Calculated properties

Hf<sub>2</sub>TlTe<sub>4</sub> (P-3m1), no spin by r2SCAN+rVV10 -> formation enthalpy -0.83 eV per atom
CoSrN (Cmcm) by r2SCAN+rVV10 -> maximum local moment m<sub>max</sub> 1.50 μ_B, magnetization 0.00 T, magnitude of the spin polarisation of the Fermi-level density of states 0.0 %, min(E<sub>non</sub>-FM) − E<sub>FM</sub> -4 meV per magnetic atom
Au2ZrBr6 (C2/m) by r2SCAN+rVV10 -> volume per atom 29.9 A^3/atom
Bi<sub>2</sub>Mg<sub>2</sub>Ca (P-3m1) by HSE -> calculated E<sub>gap</sub> 1.12 eV
Ba2ZnTeO6 (Fm-3m) by r2SCAN+rVV10 -> volume per atom 13.4 A^3/atom
PaAgTe<sub>3</sub> (Cm) by r2SCAN+rVV10 (remark: the magnetic order is undecided) -> maximum local moment m<sub>max</sub> 0.35 μ_B, magnetization 0.00 T, magnitude of the spin polarisation of the Fermi-level density of states 0.0 %, min(E<sub>non</sub>-FM) − E<sub>FM</sub> -1.2 meV per magnetic atom
heavily gallium-doped germanium layer (4×10²⁰ cm⁻³, starting thickness 30 nm) on phosphorus-doped material (1×10¹⁷ cm⁻³) after a 600 s hold at 550 °C by VASP (r2SCAN) with the Fermi model -> electrically active surface concentration 37.9 10¹⁹ cm⁻³
VCrO<sub>5</sub> (C2) by r²SCAN -> volume per atom 12.7 A^3/atom
SnHgF<sub>6</sub> (R-3) by HSE -> calculated E<sub>gap</sub> 4.44 eV
Ni<sub>2</sub>KSi<sub>2</sub> (I4/mmm) by GGA-PBE -> formation enthalpy -0.18 eV per atom
NbYN<sub>2</sub>Br<sub>2</sub> (P2/c) by r2SCAN+rVV10 -> formation enthalpy -1.63 eV per atom
VCo<sub>2</sub>Si (Fm-3m) by r²SCAN -> formation enthalpy -0.47 eV per atom
NbZr<sub>11</sub>K<sub>2</sub>Te<sub>8</sub> (Pmma) by r²SCAN -> formation enthalpy -0.86 eV per atom
NaCl-type calcium selenide by HSE -> calculated E<sub>gap</sub> 2.96 eV [lab value: band gap = 3.85 eV (NaCl structure, 2 K, indirect, X-Gamma)]
Al<sub>2</sub>ThSi (P-3m1) by r²SCAN -> volume per atom 22.0 A^3/atom
YAlF6 (R-3), (10-11) surface by r2SCAN+rVV10 -> surface energy σ 1.09 J/m2